Task: estimate the CCSD(T)//ωB97X-D3(BJ) result for the protolysis reaction NbCl5(g) + CH3C(O)OH(g) → Nb(CH3C(O)O)Cl4(g) + HCl(g) (remark: the same calculation in ωB97M-V missed its lab check on transition metals' reaction enthalpies).
Answer: enthalpy of reaction at 298 K -37.3 kJ mol⁻¹

Q: What does ωB97M-V//ωB97X-D3(BJ) give for the gas-phase ligand exchange NbF5 + Ga(CH3)3 → Nb(CH3)F4 + Ga(CH3)2F (remark: not checked against measurements)?
A: The enthalpy of reaction at 298 K is 27.2 kJ mol⁻¹, the ΔrG(100 °C, 1 bar) is 19.9 kJ mol⁻¹, the ΔrG(200 °C, 1 bar) is 17.8 kJ mol⁻¹, the ΔrG(300 °C, 1 bar) is 15.7 kJ mol⁻¹ and the ΔrG(400 °C, 1 bar) is 13.6 kJ mol⁻¹.

Q: What does r²SCAN-D4//ωB97X-D3(BJ) give for the ligand-exchange pathway from HfH2(CH3O)2 + BH3 to HfH3(CH3O) + BH2OCH3 in the gas phase (remark: not checked against measurements)?
A: The enthalpy of reaction at 298 K is 51.2 kJ mol⁻¹.

Task: estimate the r²SCAN-D4//ωB97X-D3(BJ) result for the gas-phase ligand exchange ScCp2Cl + SiH3N(CH3)2 → Sc(N(CH3)2)Cp2 + SiH3Cl (remark: not checked against measurements).
Answer: enthalpy of reaction at 298 K 85.0 kJ mol⁻¹

Q: What does r²SCAN-D4//ωB97X-D3(BJ) give for the gas-phase oxidative addition RhCp + HBr → RhHCpBr (remark: the same calculation in ωB97M-V missed its lab check on transition metals' reaction enthalpies)?
A: The enthalpy of reaction at 298 K is -249.9 kJ mol⁻¹.

Task: estimate the CCSD(T)//ωB97X-D3(BJ) result for the homogeneous gas-phase protolytic reaction between Rh(OH)2Cl and H2O producing Rh(OH)3 and HCl (remark: the same calculation in ωB97M-V missed its lab check on transition metals' reaction enthalpies).
Answer: enthalpy of reaction at 298 K 50.2 kJ mol⁻¹

Q: What does r²SCAN-D4//ωB97X-D3(BJ) give for the homogeneous gas-phase protolytic reaction between W(OH)3Cl2 and H2O producing W(OH)4Cl and HCl (remark: the same calculation in ωB97M-V missed its lab check on transition metals' reaction enthalpies; strong spin-orbit coupling is left out)?
A: The enthalpy of reaction at 298 K is 13.8 kJ mol⁻¹.

Task: estimate the r²SCAN-D4//ωB97X-D3(BJ) result for the homogeneous gas-phase protolytic reaction between SiCl(CH3)(NH2)2 and NH3 producing SiCl(NH2)3 and CH4.
Answer: enthalpy of reaction at 298 K -66.6 kJ mol⁻¹

Q: What does PW6B95-D3(BJ)//ωB97X-D3(BJ) give for the gas-phase ligand exchange MoOF4 + Al(N(CH3)2)3 → MoO(N(CH3)2)F3 + Al(N(CH3)2)2F (remark: not checked against measurements)?
A: The enthalpy of reaction at 298 K is -103.9 kJ mol⁻¹.

Task: estimate the r²SCAN-D4//ωB97X-D3(BJ) result for the ligand-exchange pathway from BBr3 + SiH(CH3)3 to BHBr2 + SiBr(CH3)3 in the gas phase (remark: not checked against measurements).
Answer: enthalpy of reaction at 298 K -46.5 kJ mol⁻¹

Task: estimate the PW6B95-D3(BJ)//ωB97X-D3(BJ) result for the gas-phase ligand exchange Co(acac)2 + SiH(CH3)3 → CoH(acac) + Si(CH3)3(OC(CH3)(CHC(CH3)(O))) (acac: acetylacetonate) (remark: not checked against measurements).
Answer: enthalpy of reaction at 298 K 139.1 kJ mol⁻¹

Task: estimate the PW6B95-D3(BJ)//ωB97X-D3(BJ) result for the gas-phase ligand exchange Rh(hfac)(CO)2 + SiH2I2 → RhI(CO)2 + SiH2IOC(CF3)(CHC(CF3)(O)) (hfac: hexafluoroacetylacetonate) (remark: not checked against measurements).
Answer: enthalpy of reaction at 298 K 69.0 kJ mol⁻¹

Q: What does PBE0-D3(BJ)//ωB97X-D3(BJ) give for the gas-phase ligand exchange Co(acac)2 + AlH(CH3)2 → CoH(acac) + Al(acac)(CH3)2 (acac: acetylacetonate) (remark: not checked against measurements)?
A: The enthalpy of reaction at 298 K is -68.2 kJ mol⁻¹.

Q: What does r²SCAN-D4//ωB97X-D3(BJ) give for the gas-phase abstraction SiH(CH3)3 + Br → SiH(CH2)(CH3)2 + HBr?
A: The enthalpy of reaction at 298 K is 40.0 kJ mol⁻¹.

Task: estimate the PBE0-D3(BJ)//ωB97X-D3(BJ) result for the gas-phase protolysis BCl(CH3)2 + HCl → BCl2CH3 + CH4.
Answer: enthalpy of reaction at 298 K -77.6 kJ mol⁻¹

Q: What does r²SCAN-D4//PBE0-D3(BJ) give for the gas-phase reaction IrCl3 → IrCl2 + Cl (remark: not checked against measurements; spin-orbit coupling is treated only roughly)?
A: The reaction enthalpy at 298 K is 264.8 kJ mol⁻¹.

Q: What does ωB97M-V//ωB97X-D3(BJ) give for the gas-phase abstraction Ti(CH3)2Cp2 + CH3 → Ti(CH2)(CH3)Cp2 + CH4 (remark: this method missed its lab check on transition metals' reaction enthalpies)?
A: The enthalpy of reaction at 298 K is -34.1 kJ mol⁻¹, the ΔrG(100 °C, 1 bar) is -33.7 kJ mol⁻¹, the ΔrG(200 °C, 1 bar) is -33.4 kJ mol⁻¹, the ΔrG(300 °C, 1 bar) is -33.1 kJ mol⁻¹ and the ΔrG(400 °C, 1 bar) is -32.6 kJ mol⁻¹.

Q: What does r²SCAN-D4//ωB97X-D3(BJ) give for the gas-phase abstraction Pt(CH3)2(cod) + O → Pt(cyclo[CH2CH2CHCHCH2CHCHCH])(CH3)2 + OH (cod: 1,5-cyclooctadiene) (remark: the same calculation in ωB97M-V missed its lab check on transition metals' reaction enthalpies)?
A: The enthalpy of reaction at 298 K is -84.2 kJ mol⁻¹.

Q: What does ωB97M-V//ωB97X-D3(BJ) give for the gas-phase insertion Ga(CH3)3 + SiHCl → Ga(SiHClCH3)(CH3)2?
A: The enthalpy of reaction at 298 K is -205.3 kJ mol⁻¹, the ΔrG(100 °C, 1 bar) is -147.3 kJ mol⁻¹, the ΔrG(200 °C, 1 bar) is -131.1 kJ mol⁻¹, the ΔrG(300 °C, 1 bar) is -115.0 kJ mol⁻¹ and the ΔrG(400 °C, 1 bar) is -99.0 kJ mol⁻¹.

Task: estimate the PW6B95-D3(BJ)//ωB97X-D3(BJ) result for the gas-phase ligand exchange Ru(acac)2(CO)2 + Al(CH3)2Cl → Ru(acac)Cl(CO)2 + Al(acac)(CH3)2 (acac: acetylacetonate) (remark: not checked against measurements).
Answer: enthalpy of reaction at 298 K -35.7 kJ mol⁻¹

Q: What does PBE0-D3(BJ)//ωB97X-D3(BJ) give for the gas-phase abstraction Ti(CH3CH(CH3)O)4 + OH → Ti(CH3CH(CH2)O)(CH3CH(CH3)O)3 + H2O (remark: the same calculation in ωB97M-V missed its lab check on transition metals' reaction enthalpies)?
A: The enthalpy of reaction at 298 K is -62.6 kJ mol⁻¹.

Task: estimate the ωB97M-V//ωB97X-D3(BJ) result for the homogeneous gas-phase protolytic reaction between BBr3 and (CH3)3CNH2 producing BBr2NHC(CH3)3 and HBr.
Answer: enthalpy of reaction at 298 K -73.3 kJ mol⁻¹, ΔrG(100 °C, 1 bar) -63.8 kJ mol⁻¹, ΔrG(200 °C, 1 bar) -60.8 kJ mol⁻¹, ΔrG(300 °C, 1 bar) -57.8 kJ mol⁻¹ and ΔrG(400 °C, 1 bar) -54.8 kJ mol⁻¹

Task: estimate the PW6B95-D3(BJ)//ωB97X-D3(BJ) result for the ligand-exchange pathway from TaH(CH3O)4 + AlH3 to TaH2(CH3O)3 + AlH2(CH3O) in the gas phase (remark: not checked against measurements).
Answer: enthalpy of reaction at 298 K 11.3 kJ mol⁻¹

Task: estimate the CCSD(T)//ωB97X-D3(BJ) result for the insertion reaction ReCl5 + SiH2 → Re(SiH2Cl)Cl4 in the gas phase (remark: the same calculation in ωB97M-V missed its lab check on transition metals' reaction enthalpies; strong spin-orbit coupling is left out; the bond is only partly broken in the product).
Answer: enthalpy of reaction at 298 K -280.8 kJ mol⁻¹